DFT results

We ran B3LYP-D4/C-PCM on the fourth transition state in the aqueous cleavage of the Si-Si bond of SiH2(OH)-SiF3 (a cluster model of silicon) by water (3 further explicit waters, in pure water, associative path; at this point: 2 H transfers) and found that its length of the Si–Si bond to the leaving group is 4.020 Å and its imaginary frequency magnitude is 1056 1/cm.
When Co(CO) on Si-terminated CoSi2(111) with 8.1 O atoms per nm² preadsorbed (1.12 nm² cell) is calculated with rev-vdW-DF2 (remark: the surface itself rearranges; the layer rearranges into a lower form than its reference; an adsorbed state may be short-lived; the layer has a lower arrangement that the search missed; the search may have missed a lower arrangement of the layer; may include a further rebuilding of the surface), the adsorbate net charge from Bader charge analysis is -0.31 e, the ΔWF on adsorption is 0.06 eV and the maximum harmonic vibrational wavenumber of the adsorbate is 2021 1/cm.
When Al-site Zn (ZnAl) in Al3YN4 [Cm, no. 8] (an ordered alloy, on the 2a site with 4 N neighbours at a mean 1.96 Å, with the pure elements as reservoirs) is calculated with rev-vdW-DF2 with HSE06 band edges (remark: not checked against measurements), the E_form (E_F at midgap) is 2.79 eV and the energetically most favorable charge state, Fermi level halfway between VBM and CBM is -1 e.
We ran HSE06 on r2SCAN+rVV10 geometries on lanthanum- and aluminum-doped Pca2_1 Hf0.5Zr0.5O2 with the two dopants on 3.12% and 3.12% of the cation sites respectively and 1.56% of the O sites vacant for charge compensation (stress-free, one quasi-random Hf15Zr15LaAlO63 cell, uniform polarization reversal with the polar and spacer layers swapping roles) (remark: the band's highest image may be no saddle; another path to the same state is lower) and found that its calculated band gap E_g (at the transition state) is 4.99 eV.
When the gas-phase dissociation SiF(OMe)3 → SiF(OMe)2 + OCH3 is calculated with B2GP-PLYP-D3(BJ)//ωB97X-D3(BJ) (remark: not checked against measurements), the bond dissociation energy (BDE) at 0 K is 5.31 eV.
We ran a collision-limit estimate on r2SCAN-D4//PBE0-D3(BJ) on the gas-phase reaction GaH2(OMe) → GaH(OMe) + H (remark: not checked against measurements) and found that its log10 of the upper-bound first-order rate constant (s⁻¹) in the high-pressure limit at 200 °C is -18.6, its log10 of the upper-bound first-order rate constant (s⁻¹) in the high-pressure limit at 300 °C is -12.4 and its log10 of the upper-bound first-order rate constant (s⁻¹) in the high-pressure limit at 400 °C is -8.1.
When the gas-phase reaction WBr4 + NH3 → WBr3(NH2) + HBr is calculated with ωB97M-V//PBE0-D3(BJ) (remark: not checked against measurements; the barrier from the reactants' complex may be much higher), the one-step activation enthalpy at 298 K relative to the separated reactants is 52.8 kJ/mol, the activation Gibbs energy ΔG‡ at 298 K and 1 bar for a single step, with separated reactants as the zero of energy is 92 kJ/mol, the activation Gibbs energy ΔG‡ at 500 K and 1 bar for a single step, with separated reactants as the zero of energy is 119 kJ/mol and the activation Gibbs energy ΔG‡ at 700 K and 1 bar for a single step, with separated reactants as the zero of energy is 145 kJ/mol.
We ran r2SCAN + T-matrix on a Fe interstitial (Fe_{i}) in zinc-blende gallium monoarsenide [F-43m, no. 216] (neutral, 2 unpaired electrons) (remark: not checked against measurements; leaves out scattering by the defect's spin or reorientation) and found that its resonant frequency of phonon–defect scattering is 3.6 THz.
We ran DFT-r2SCAN on the 13 non-hydroxyl O atoms (those within 4 Å of the defect) at interstitial H (charge +1; as a hydroxyl; nearest metals Zn at 2.5 Å, In at 2.5 Å, Ga at 2.5 Å, Zn at 2.6 Å and In at 2.7 Å) in amorphous 1:3:2 indium-gallium-zinc oxide (remark: not checked against measurements; a learned potential made the glass; without the cell's charged background, about 0.2 eV higher per unit of positive charge) and found that its mean initial-state chemical shift in O 1s binding energy with respect to the same sites in the defect-free host is -0.02 eV.
When the gas-phase dissociative ionization e⁻ + MoCp(NH2) → Mo(NH2)⁺ + Cp + 2 e⁻ is calculated with B2GP-PLYP-D3(BJ)//ωB97X-D3(BJ) (remark: not checked against measurements), the thermodynamic energy threshold E_thr at 0 K is 10.86 eV.
We ran a collision-limit estimate on ωB97M-V//PBE0-D3(BJ) on the gas-phase reaction Sn(NMe2)(OiPr)3 → Sn(NMe2)(OiPr)2 + OiPr (remark: not checked against measurements; unsure, as CCSD(T) disagrees) and found that its log10 of the upper-bound first-order rate constant (s⁻¹) in the high-pressure limit at 200 °C is -13.7, its log10 of the upper-bound first-order rate constant (s⁻¹) in the high-pressure limit at 300 °C is -7.5 and its log10 of the upper-bound first-order rate constant (s⁻¹) in the high-pressure limit at 400 °C is -3.2.
When Ti(C2H5)I3 dissociation into TiI3 and C2H5 on the Al-terminated (110) surface of γ-TiAl is calculated with rev-vdW-DF2 (remark: this method missed its lab check), the forward barrier E_a,fwd, referenced to the adsorbed reactant is 0.46 eV.
We ran r2SCAN on r2SCAN+rVV10 geometries on a surface N atom (bonded to 2 Si, and to Al of the adsorbate; 1.4 Å below the adsorbate-free surface's top heavy atom) beside the adsorbed product of the step N-H* + AlMe2(OiPr) → N-AlMe(OiPr)* + CH4 on β-Si3N4(0001) with 6.0 NH2 and 6.0 NH per nm² (coverage 0.67 per nm²) (remark: the product may have lower forms) and found that its ground-state q_Bader(N) is -2.32 e and its final-state Bader charge of N, including the core-hole charge is -1.72 e.
We ran r2SCAN+rVV10 on initially bare monoclinic HfO2(-111), after adsorbing 6.9 HBr per nm² (1.31 nm² cell) (remark: a rebuilt layer, which a real surface needn't reach; from a provisional projection) and found that its average Br–Hf ICOHP of added Br bonded to 2 Hf is -3.12 eV and its mean ICOBI per Br–Hf bond, added Br with 2 Hf neighbours is 0.52.
We ran RPBE on r2SCAN+rVV10 geometries on one K adatom on free-standing monolayer 1T-PtSe2 with one Pt vacancy (remark: the same calculation in r2SCAN+rVV10 missed its lab check; the highest hop lies on one face, not in the crossing) and found that its saddle-point energy for passing through, measured from the free-atom limit is -0.76 eV and its energy relative to an adatom on the pristine sheet at the transition state for passing through is 0.68 eV.
When the gas-phase dissociative electron attachment e⁻ + PO2H → P(O)H + O⁻ is calculated with r2SCAN-D4//ωB97X-D3(BJ) (remark: not checked against measurements), the thermodynamic energy threshold E_thr at 0 K is 4.51 eV.
When gaseous Co(acac)2 (name: bis(acetylacetonato)cobalt) is calculated with binary-encounter-Bethe (BEB) theory on Hartree-Fock orbitals with an ωB97M-V threshold (remark: not checked against measurements; its ionization threshold is unsure; Hartree-Fock's electronic state may differ from DFT's), the total electron impact ionisation cross-section at 70 eV is 29.2 Å², the total electron impact ionisation cross-section at 100 eV is 29.4 Å², the total electron impact ionisation cross-section at 200 eV is 24.8 Å², the total electron impact ionisation cross-section at 500 eV is 15.3 Å² and the total electron impact ionisation cross-section at 1000 eV is 9.51 Å².
When Nb [Im-3m] (in shear on (112) along [-1-11], other stresses relaxed) is calculated with RPBE (remark: the same calculation in r2SCAN missed its lab check), the theoretical shear strength at the first true-stress peak is 5.98 GPa.
We ran rev-vdW-DF2 on MoOBr3 adsorbed on Mo/N-terminated β-Mo2N(001) (remark: this method missed its lab check on binding energies) and found that its ΔG of adsorption at 200 °C and a pressure of 10 Pa, harmonic adsorbate model is -4.09 eV, its ΔG of adsorption at 300 °C and a pressure of 10 Pa, harmonic adsorbate model is -3.77 eV and its ΔG of adsorption at 400 °C and a pressure of 10 Pa, harmonic adsorbate model is -3.45 eV.
We ran r2SCAN-D4//ωB97X-D3(BJ) on the gas-phase dissociative electron attachment e⁻ + GaMe2(NSi2H6) → GaMe2⁻ + NSi2H6 (remark: not checked against measurements) and found that its thermodynamic energy threshold E_thr at 0 K is 3.17 eV.
When a (32-52) twin in MoP (WC prototype) is calculated with DFT-PBEsol (remark: not checked against measurements), the W_sep is 3.70 J/m².
When gaseous In(allyl)Me (name: (allyl)(methyl)indium) is calculated with ωB97X-D3(BJ), the ZPE is 2.838 eV.
We ran r2SCAN + T-matrix and Boltzmann transport on Zn-site In (InZn) in B4 zinc monoxide (charge +1, no free-carrier scattering, 1e20 defects/cm³) (remark: this method missed its lab check on dopants that give free carriers; the defect's scattering is probably a little low) and found that its mean phonon-defect scattering rate τ⁻¹ at 1.5 THz from the force-constant perturbation V_K alone is 0.95 ns⁻¹, its mean phonon-defect scattering rate τ⁻¹ at 2 THz from the force-constant perturbation V_K alone is 4.1 ns⁻¹, its mean phonon-defect scattering rate τ⁻¹ at 3 THz from the force-constant perturbation V_K alone is 22 ns⁻¹ and its mean phonon-defect scattering rate τ⁻¹ at 4 THz from the force-constant perturbation V_K alone is 10 ns⁻¹.
When the third transition state in the aqueous cleavage of the Si-Si bond of SiH2(OH)-SiF3 (a cluster model of silicon) by water (3 further explicit waters, in pure water, associative path; at this point: Si-Si breaks) is calculated with B3LYP-D4/C-PCM, the length of the Si–Si bond to the leaving group is 2.842 Å and the imaginary frequency magnitude is 68 1/cm.
When antipolar orthorhombic Pbca ZrO2 with an ytterbium cation fraction of 6.25% and a compensating oxygen-vacancy concentration of 1.56% of O sites (stress-free, one quasi-random Zr30Yb2O63 cell) is calculated with r2SCAN+rVV10 (remark: not checked against measurements), the energy above the polar orthorhombic phase (Pca2_1) is -9.6 meV per formula unit.
We ran DFT-PBEsol on a (100) superlattice of rutile TiO2 and ZrO2 (2 and 1 cation planes in turn, stress-free, space group Pnn2, the ideal rutile cell's axes) (remark: not checked against measurements; the rutile cell can't hold a distortion that may lower it; undoped rutile TiO2 comes out much too soft) and found that its average a-axis polar displacement of titanium atoms is 0.000 Å, its avg. Ti polar shift ∥ b is 0.000 Å and its c component of the average Ti polar displacement is 0.189 Å.
We ran RPBE on hydrogen at the coincidence-lattice interface of aluminum (111) with the titanium-terminated (111) face of TiN (one solute atom per 0.90 nm², matched at 13:12 surface cells, rotated by 16.1°, TiN strained by -1.7% and -1.7%) (remark: the same calculation in r2SCAN missed its lab check; an idealized interface, with no sites tried inside the TiN; the fracture surfaces are metastable; the conductor would break within itself first) and found that its change in ideal work of separation per segregant atom, Rice-Wang thermodynamic model, segregant on the TiN fracture surface (negative if embrittling) is -1.37 eV.
We ran PBEsol on r2SCAN+rVV10 geometries on a short-circuited Ti(0001)/HfO2(001)/Ti(0001) capacitor with a polar Pca2_1 film (8 cation planes thick, hcp Ti strained to fit the film, abrupt single-domain model, polarization counted from cubic fluorite) (remark: the same calculation in HSE06 missed its lab check) and found that its Φ_n (P pointing away from the interface) is 0.96 eV, its electron Schottky barrier height with polarization pointing toward the interface is 0.72 eV, its hole Schottky barrier height with polarization pointing away from the interface is 3.41 eV and its hole SBH at the interface on the head side of the polarization vector is 3.65 eV.
When the gas-phase dissociation MoCl5(SMe)⁻ → MoCl4(SMe)⁻ + Cl is calculated with ωB97M-V//ωB97X-D3(BJ) (remark: not checked against measurements; far from the other functionals), the D(0 K) is 1.62 eV.
We ran RPBE + defect scattering theory on interstitial P in Ir [Fm-3m] (remark: spin-orbit coupling would change it) and found that its specific residual resistivity (dilute limit) is 4.70 μΩ cm per at.%.
When the reaction SiH2Cl2(g) → SiHCl2* + H* (dissociative adsorption) at the two atoms of one dimer (bare Si and bare Si) on Si(001)-(2×1) with all other surface sites capped by H (2.36 nm² cell) is calculated with RPBE//r2SCAN+rVV10 (remark: r2SCAN+rVV10 missed its lab check on barriers), the barrier height referenced to the adsorbed state is 0.22 eV, the transition state energy with respect to the isolated reactants is 0.37 eV, the ΔE‡_rev is 2.07 eV and the overall reaction barrier, maximum energy rise from any state to a subsequent state is 0.37 eV.
When an Al-site vacancy (VAl) in corundum (aluminium oxide) (net spin 3 μB at charge 0 and 2 μB at charge -1) is calculated with DFT-HSE06 (remark: the spin is unsure), the mass-weighted displacement ΔQ between charge states 0 and -1 is 1.50 amu^½ Å and the peak atomic displacement for the 0/-1 charge-state pair is 0.15 Å.